{"compound": "amorphous oxide of Ga and Zn in the atomic ratio 1:5", "system": "O atom (bonded to 1 Ga and 3 Zn at 1.86 to 2.09 Å), pristine structure from quench run 4", "method": "r²SCAN with semicore states", "remark": "such values missed their lab check; a learned potential made the glass", "¹⁷O C_Q [MHz]": -0.93}
{"compound": "AlN", "system": "W-for-Al substitution, charge +1, spin 1, about C3v symmetry, nucleus: Al with 4 N at 1.86 to 1.92 Å, 2.96 Å from the atom with the most spin, mean of 3 alike", "method": "DD-PBE0 on HSE06 geometries", "aluminum-27 nuclear quadrupole coupling eQV_zz/h [MHz]": 6.05, "atomic spin population (Voronoi partitioning) [electrons]": 0.015}
{"compound": "single Co adatom on Cu(100) with 0.25 ML Pt substituted into the top layer", "method": "transition-state theory on r²SCAN+rVV10", "remark": "not checked against measurements; the added element's arrangement is assumed", "adatom hop rate per path along the easy diffusion direction at 25 °C [s⁻¹]": 34, "adatom hop rate per path along the easy diffusion direction at 100 °C [s⁻¹]": 5600, "adatom hop rate per path along the easy diffusion direction at 250 °C [s⁻¹]": 1.9e+06, "adatom hop rate per path along the easy diffusion direction at 400 °C [s⁻¹]": 4.8e+07}
{"compound": "amorphous SiO2 with 4.1 OH per nm²", "system": "band of the Si-O stretch of OH bonded to Si (mixed with the motion of the slab's own bonds; the 2nd highest in wavenumber of 3 such; 3 modes per cell) at the reacting site after the step O-H* + O-Ru(C5H5)* → (O)2Ru* + CpH (earlier: RuCp2 binds at O-H and loses Cp as CpH), 1.5 nm² cell", "method": "r²SCAN+rVV10", "remark": "not checked against measurements; one small patch, and a learned potential made the glass; the product may have lower forms", "IR intensity per cell from the dynamic dipole normal to the surface [km/mol]": 42}
{"compound": "OH⁻-induced Si–Si cleavage of Si(SiH3)2(OH)-SiH3 in water (cluster model for Si)", "system": "etchant at 1 mol/L, no additional explicit waters, associative path", "method": "LC-ωPBE-D3(BJ)/SMD//B3LYP-D4", "remark": "this method missed its lab check; with so few waters the separated reactants lie too high, so the etchant seems too reactive", "G_rel of the reactant complex (RC) at 25 °C, with the infinitely separated reactants set to zero [kJ/mol]": -49.5, "G_rel of the Si–O bond-forming, H-transfer transition state TS1 (25 °C, zero at separated reactants) [kJ/mol]": 12.7, "ΔG of the first intermediate (adduct) vs. separated reactants at 25 °C [kJ/mol]": -30.1, "ΔG(separated reactants → TS2) for Si–Si bond cleavage at 25 °C [kJ/mol]": -12.7, "G(INT2) − G(separated reactants) at 25 °C (bond broken, new group on the center) [kJ/mol]": -31.5, "G(TS3, H transfer) − G(isolated reactants) at 25 °C [kJ/mol]": -27.2}
{"compound": "vapor-phase conversion of SiH3N(CH3)2 and SnCl4 into SiH2ClN(CH3)2 and SnHCl3 by exchange of ligands", "method": "PBE0-D3(BJ)//ωB97X-D3(BJ)", "remark": "not checked against measurements", "enthalpy of reaction at 298 K [kJ/mol]": -45.6}
{"compound": "clean monoclinic HfO2(001) surface", "system": "surface Hf atom (bonded to 5 O and H; 0.8 Å below the adsorbate-free surface's top heavy atom; one of 2 alike) beside reacted trisilylamine (split into H8NSi3 (on Hf and O) and H (on Hf)), adsorbate coverage of 0.95 per nm²", "method": "r²SCAN+rVV10", "remark": "the surface is metastable, as it has a lower form; other products may be lower", "distance from Hf to its nearest bonded O neighbour [angstrom]": 1.95, "d_max(Hf–O) [angstrom]": 2.46, "internuclear distance of the hafnium-hydrogen bond [angstrom]": 2.06}
{"compound": "low-density amorphous structure of InGaZnO4 at 5.24 grams per cubic centimetre", "system": "O atom (neighbours Ga at 1.84 Å (which has 4 O), Zn at 1.85 Å (3 O), Zn at 1.90 Å (3 O); 2.82 Å from the defect) at an O vacancy (charge 0; the missing O was bonded to 1 In and 3 Zn; nearest metals Zn at 1.8 Å, In at 1.9 Å, Zn at 2.3 Å and Zn at 2.7 Å)", "method": "r²SCAN with half a core hole", "remark": "such values missed their lab check; a learned potential made the glass", "O K-edge absorption onset shift relative to the same atom without the defect [eV]": 0.04, "shift of the intensity-weighted mean energy of the O K-edge absorption vs. the same atom with the defect absent [eV]": -0.03}
{"compound": "gas-phase reaction Sc(Me-amd)3 → Sc(CH3NC(CH3)NCH2)(Me-amd) + HMe-amd", "system": "HMe-amd: N,N'-dimethylacetamidine, Me-amd: N,N'-dimethylacetamidinate", "method": "PBE0-D3(BJ)", "remark": "not checked against measurements", "ΔS_rxn (298 K, 1 bar) [J/(mol K)]": 164}
{"compound": "ordered Mg0.125Zn0.875Se", "space_group": "F-43m", "system": "Y-for-Zn substitution, ordered alloy, Wyckoff position 4b, coordinated by 4 Se at an average distance of 2.47 Å", "method": "HSE06 hybrid DFT", "nearest-neighbor Y-Se distance (charge state +1) [angstrom]": 2.69, "magnitude of the Y displacement from its lattice site for defect charge +1 [angstrom]": 0.04}
{"compound": "w-Al0.75Sc0.25N with 6.25% Si and 2.08% compensating vacancies on the cation sublattice", "system": "biaxially strained (+1%) (0001) film, single Al32Sc12Si3N48 SQS, coherent polarization reversal through the layered hexagonal phase", "method": "r²SCAN+rVV10", "remark": "not checked against measurements", "switching barrier E_b [meV per formula unit]": 225.9, "E_reversed − E_initial (dopants fixed in place) [meV per formula unit]": -0.2, "c-axis spontaneous polarization, half the polarization change on switching [μC cm⁻²]": 110.9}
{"compound": "amorphous oxide of In and Zn in the atomic ratio 1:5", "system": "Zn atom (neighbours O at 1.90, 1.92 and 2.12 Å; H at 1.73 Å; nearest metal In at 2.77 Å; 1.73 Å from the defect) at an O vacancy holding one H (charge -1; as H on metal; the missing O was bonded to 1 In and 3 Zn; nearest metals Zn at 1.7 Å, Zn at 1.9 Å, In at 2.1 Å, Zn at 2.6 Å and Zn at 2.9 Å)", "method": "r2SCAN meta-GGA", "remark": "not checked against measurements; a learned potential made the glass; it may ionize in a larger cell; metals trap two of the electrons, and in HSE06 such forms are almost never as stable as charge +1; without the cell's charged background, about 0.2 eV higher per unit of positive charge; with the core hole its sign may differ", "Zn 1s binding energy shift in the initial-state approximation, relative to the Zn mean in the pristine film [eV]": 0.45, "Zn 1s binding energy shift without final-state effects, relative to the same atom in the absence of the defect [eV]": 0.14}
{"compound": "gaseous Fe(CO)3(NH3)", "system": "name: amminetricarbonyliron", "method": "ωB97M-V//ωB97X-D3(BJ)", "remark": "not checked against measurements; unsure, as CCSD(T) disagrees; spin-contaminated", "EA_adiab [eV]": 0.44}
{"compound": "Li-for-Ru substitution in amorphous Ru37Ta37N26", "system": "average over sites", "method": "RPBE on r²SCAN geometries", "remark": "not checked against measurements; a learned potential made the glass; only 2 sites gave a value", "substitution energy with bulk Li and bulk Ru as reference states [eV]": 0.48}
{"compound": "ordered Hf0.5Zr0.5O2", "space_group": "Pc", "system": "complex formed by a Mg-for-Hf substitution and a Ta-for-Hf substitution, polar orthorhombic phase, Hf and Zr in alternate (001) planes, charge -2, spin 1/2, about C1 symmetry, nucleus: Hf with 7 O at 2.04 to 2.27 Å, 3.8 Å from the atom with the most spin", "method": "r²SCAN on HSE06 geometries", "remark": "hardly checked against measurements for such a metal; the isotropic part lacks core polarization", "Hf-177 isotropic HFCC [MHz]": 1.76, "dipolar ¹⁷⁷Hf hyperfine coupling constant T (A∥ = a_iso + 2T) [MHz]": 0.36}
{"compound": "1,3-cyclohexadiene/Pt(111) adsorption system", "system": "chd: 1,3-cyclohexadiene", "method": "RPBE//rev-vdW-DF2", "remark": "the same calculation in rev-vdW-DF2 missed its lab check on binding energies", "Gibbs adsorption energy within the harmonic approximation at 200 °C and 10 Pa [eV]": 0.69, "Gibbs adsorption energy within the harmonic approximation at 300 °C and 10 Pa [eV]": 0.99, "Gibbs adsorption energy within the harmonic approximation at 400 °C and 10 Pa [eV]": 1.28}